First-principles data

Within HISS, a vacancy of Al in zinc-blende AlAs (F-43m) (net spin 3 μB at charge 0 and 2 μB at charge -1) (remark: the spin is unsure; such values missed their lab check) is found to have a relaxation energy (charge 0, from the geometry of charge -1) of 0.30 eV, a Huang Rhys factor (charge 0, from the geometry of charge -1) of 24, an effective phonon energy (charge 0, along the 0/-1 configuration coordinate) of 11 meV, a relaxation energy (charge -1, from the geometry of charge 0) of 0.38 eV, a Huang Rhys factor (charge -1, from the geometry of charge 0) of 24 and an effective phonon energy (charge -1, along the 0/-1 configuration coordinate) of 15 meV. A surface Hf atom (bonded to 6 O, and to O of the adsorbate; 1.4 Å below the adsorbate-free surface's top heavy atom; one of 2 alike) beside the adsorbed product of the step CCTBA → CO* + C11H10Co2O5* (CCTBA dissociates at its Co-C bond) on bare, unpassivated (-111) surface of the monoclinic polymorph of HfO2 (at a coverage of 0.76/nm²) was studied in r²SCAN ΔSCF on r²SCAN+rVV10 geometries (remark: its lab check passed, but had no case like this; the product may have lower forms; less sure for a transition metal in a compound), where its core-level Hf 4f7/2 binding-energy shift (relative to the substrate's own line) equals 0.13 eV, its initial-state part of the Hf 4f7/2 shift (relative to the substrate's own line) equals 0.11 eV and its final-state (screening) part of the Hf 4f7/2 shift (relative to the substrate's own line) equals 0.02 eV. A Ga atom (bonded to 4 O; 3.24 Å from the defect) at an O vacancy with two H 4.0 and 5.8 Å away (charge +2; as one H on metal and a hydroxyl; the missing O was bonded to 3 Ga; the metals nearest to the vacant site are Ga at 2.1 Å, Ga at 2.2 Å, Ga at 2.6 Å, Ga at 2.8 Å and Ga at 3.0 Å) in a-InGaO (In:Ga = 1:5) was studied in r2SCAN (remark: such values missed their lab check; a learned potential made the glass; includes a lasting rearrangement of the glass), where its quadrupole coupling C_Q of ⁷¹Ga equals -13.4 MHz and its field-gradient asymmetry η equals 0.47. A random distribution of As on the Ir sublattice of Ir (Fm-3m) (defect-to-lattice-site ratio 12.0:100) was studied in PBEsol, where its shortest distance from As to the nearest As equals 2.84 Å, its shortest distance from As to the nearest Ir equals 2.50 Å and its shortest distance from Ir to the nearest Ir equals 2.58 Å. Within r²SCAN+rVV10//rev-vdW-DF2, the reaction Ni(CH2CHCH2)(Cp)* → Ni(cyclo[CCHCHCHCH])(CH2CHCH2)* + H* on Ni/Si-terminated NiSi(111) precovered with 4.3 I per nm² (cell cross-section 1.16 nm^2) (remark: the same calculation in rev-vdW-DF2 missed its lab check on clean surfaces' barriers; the barrier may be too high, as the path starts above the reactants' lowest state; the layer rearranges into a higher form than its reference, and a lower one may exist; it binds differently on the clean surface) is found to have an energy of the transition state less that on the clean surface, both relative to the gas of 0.93 eV. A gain peak (mostly the N-C stretch of CH2 bonded to C and N) in the infrared difference spectrum (after less before, reacting groups only, field normal to the surface, 20 cm-1 line width) of the step N-H* + Hf(NEtMe)4 → N-Hf(NEtMe)3* + HNEtMe on (NH2 + H)/Si(100)-(2×1) with one pair on every dimer and all pairs oriented alike along the row (supercell cross-section 1.2 nm²) was studied in r²SCAN+rVV10 (remark: the product may have lower forms), where its harmonic wavenumber equals 1167 cm-1. the reaction AlCl2* → AlCl* + Cl* on Al/Cu-terminated θ-CuAl2(101) was studied in harmonic transition-state theory on r²SCAN+rVV10//rev-vdW-DF2 (remark: the same calculation in rev-vdW-DF2 missed its lab check on barriers), where its log10 of the forward rate constant in s⁻¹ (200 °C) equals 9.6, its log10 of the forward rate constant in s⁻¹ (300 °C) equals 10.1, its log10 of the forward rate constant in s⁻¹ (400 °C) equals 10.4 and its log10 of the backward rate constant in s⁻¹ (300 °C, per site at unit coverages) equals 8.3. a Ge dangling bond (backed by two O and one Ge) with Sb in place of the Ge near the interface of GeO2 on Ge(001) (model 2) (1.2 Å into the amorphous GeO2 from interface 1) was studied in HISS (remark: one site in one model; not checked against measurements), where its passivation reaction energy (negative if exothermic) exchanging atoms with rhombohedral Sb and Ge (Fermi level at mid-gap of Ge) equals -0.21 eV. the Si(NH2)3-NH2 + H2O reaction in aqueous solution (Si–N cleavage, silicon nitride cluster model) (1 extra explicit H2O, pure water, associative mechanism) was studied in PBE0-D3(BJ)/SMD//B3LYP-D4 (remark: this method missed its lab check; in ωB97M-V/SMD it lies below a neighboring minimum, so is no barrier from that side), where its Gibbs energy of the second transition state relative to the separated reactants (Si-N breaks, 25 °C) equals 0.7 kJ/mol. An O atom (bonded to 2 In and 1 Ga; 2.95 Å from the defect) at interstitial H (charge -1; as H on metal; nearest metals In at 1.8 Å, In at 2.7 Å, Zn at 2.8 Å, Zn at 2.9 Å and Zn at 3.5 Å) in amorphous In-Ga-Zn oxide (In:Ga:Zn = 2:1:1) was studied in HSE06 on r²SCAN geometries (remark: such values missed their lab check; a learned potential made the glass; usually not the lowest form at this charge), where its quadrupole coupling C_Q of ¹⁷O equals 5.86 MHz. Within r²SCAN+rVV10, an isolated slab of 6 cation layers cleaved from bulk brookite TiO2 parallel to (010) (Miller indices referred to a 9.2 × 5.4 × 5.1 Å cell, 2 HF adsorbed per 47 Å² surface cell on each side) (remark: not checked against measurements; sensitive to the arrangement of H; the k-mesh can miss a band edge) is found to have an electron affinity (from the bulk band edge, face with the higher vacuum level) of 5.54 eV and an electron affinity (from the bulk band edge, face with the lower vacuum level) of 5.16 eV. substitutional Si on the Al site at the RuAl(110)/Ti(0001) coincidence interface (areal solute density 1/1.26 nm⁻², commensurate 10:18 surface cells, θ = 5.3°, ε(Ti) = -2.2%, -4.2%) was studied in r2SCAN (remark: not checked against measurements; an idealized interface, with no sites tried inside the Ti; a lower structure may exist; a lower, rearranged form isn't counted; the conductor would break within itself first), where its free-surface segregation energy from a substitutional site in bulk RuAl (negative if bound) (solute on the RuAl fracture surface) equals -0.12 eV. Mg-W co-doped wurtzite GaN with 25% Mg and 8.33% W on the cation sites (stress-free, single Ga32Mg12W4N48 special quasirandom structure, lowest-barrier path found without constraints for polarization reversal in 48 formula units) was studied in r²SCAN+rVV10, where its volume per cation site (at the transition state) equals 24.30 Å³, its c/a ratio (at the transition state) equals 1.607 and its computed band gap (at the transition state) equals 0.53 eV. Within HSE06, a defect pair of substitutional Ge on the Ga site and substitutional Fe on the Ga site (Ge(Ga)–Fe(Ga)) in wurtzite GaN (charge 0, spin 2, about C1 symmetry, nucleus: Ga with 4 N at 1.94 to 1.95 Å, 3.22 Å from the atom with the most spin) (remark: the isotropic part lacks core polarization) is found to have a principal ⁶⁹Ga hyperfine value (smallest in size) of 5.38 MHz, a principal ⁶⁹Ga hyperfine value (middle in size) of 6.16 MHz and a principal ⁶⁹Ga hyperfine value (largest in size) of 7.45 MHz. Within optB88-vdW//rev-vdW-DF2, CH3CCHCCH(a) → CH3CCHC(a) + CH(a) at the Al-terminated Ni2Al3(10-11) surface (remark: the same calculation in rev-vdW-DF2 missed its lab check) is found to have an activation barrier from the adsorbed reactant of 1.42 eV. The reaction Si-O + H2O → Si-OH + H-O of one molecule with one Si-O bond in TiSi2O6 in the amorphous state (for one representative 1.61 Å Si–O bond, attacked Si coordinated by 4 O, leaving O by 2 Si, Si–O–Si angle 134°) was studied in PBE0-D3(BJ) on r²SCAN+rVV10 geometries (remark: barely checked against measurements; a learned potential made the glass; other bonds change too; probably about 0.2 eV too low, to judge by coupled cluster on molecules; the search is unsure in glasses with a metal; includes the molecule's move from another atom, where it may react more easily; the attacked bond doesn't fully break), where its activation barrier (from the molecule's lowest state beside the bond) equals 2.16 eV. Within r2SCAN, an O atom (bonded to 3 In and 1 Zn; 3.99 Å from the defect) at an O vacancy (charge 0; the missing O was bonded to 3 In; nearest metals In at 1.8 Å, In at 1.9 Å, In at 2.2 Å, Zn at 3.4 Å and Zn at 3.5 Å) in amorphous In-Zn oxide (In:Zn = 5:1) (remark: such values missed their lab check; a learned potential made the glass; it may ionize in a larger cell; includes a lasting rearrangement of the glass; the sign means little, as η is near 1) is found to have a quadrupole coupling C_Q of ¹⁷O of -2.72 MHz and a field-gradient asymmetry η of 0.92. Within binary-encounter-Bethe (BEB) theory on G0W0 levels//ωB97X-D3(BJ), gaseous Co(O)H (name: hydridooxocobalt) (remark: not checked against measurements) is found to have an electron-impact ionization rate coefficient (Maxwellian electrons, kT = 2 eV) of 1.1e-16 m³/s, an electron-impact ionization rate coefficient (Maxwellian electrons, kT = 3 eV) of 9.8e-16 m³/s, an electron-impact ionization rate coefficient (Maxwellian electrons, kT = 5 eV) of 6.8e-15 m³/s and an electron-impact ionization rate coefficient (Maxwellian electrons, kT = 10 eV) of 3.6e-14 m³/s. Substitutional P on the Se site (P(Se)) in zinc-blende ZnSe (F-43m) (total magnetic moment 0 μB for q = +1 and 1 μB for q = 0) was studied in DD-r²SCAN (remark: from an extrapolated curve; such values missed their lab check), where its relaxation energy (charge +1, from the geometry of charge 0) equals 0.70 eV. C on B's site next to C on B's site in BN (F-43m) (charge +1, spin 1/2, about Cs symmetry, nucleus: N with 1 C at 1.42 Å and 2 B at 1.53 Å, 2.09 Å from the atom with the most spin) was studied in HSE06, where its isotropic ¹⁴N hyperfine coupling a equals 70.1 MHz, its axial ¹⁴N hyperfine coupling b (A∥ = a + 2b) equals 9.06 MHz, its net spin on the atom (in its Voronoi cell) equals 0.158 electrons, its net s spin on the atom (in its PAW sphere) equals 0.023 electrons and its net p spin on the atom (in its PAW sphere) equals 0.110 electrons. Within HSE06-D3(BJ)//r²SCAN+rVV10, the ligand transfer F* + Si(CH3)3(NMe2) → NMe2* + SiF(CH3)3, which hands NMe2 to a top Al atom (originally bonded to 5 F) on α-AlF3(01-12) at its fivefold-coordinated site (1.92 nm^2 surface supercell) (remark: r2SCAN+rVV10 missed its lab check on barriers; the product has a lower form) is found to have an overall barrier (largest rise from any state to a later one, desorption included) of 2.41 eV. Within r2SCAN, an O atom (bonded to 2 Ga and 1 Zn at 1.82 to 1.97 Å) in amorphous multicomponent oxide with In, Ga and Zn cations in a mole ratio of 1:3:2 (sample 6, generated by quenching, no defect introduced) (remark: such values missed their lab check; a learned potential made the glass) is found to have a quadrupole coupling C_Q of ¹⁷O of 5.68 MHz and a field-gradient asymmetry η of 0.54. Within r²SCAN+rVV10 on rev-vdW-DF2 geometries, an ordered monolayer of the sulfonic acid C12H26O3S (R-SO3H → RSO3* + H*, R = dodecyl, H* on a surface anion) on clean (10-10) facet of AlN (areal density 2.59 nm⁻², 2-molecule supercell) (remark: this kind of calculation missed its lab check; such changes were mostly too negative) is found to have a change in work function on coating (the step in the vacuum level, with no band bending) of -0.28 eV. Nb_Ni in the outermost plane of δ-Ni2Si(100) (Ni termination) (lattice parameters b < a < c) was studied in RPBE on rescaled rev-vdW-DF2 geometries (remark: the same calculation in rev-vdW-DF2 missed its lab check on pure metals), where its segregation energy (from the like site 4.4 Å deep, negative if this site is favored) equals 0.32 eV.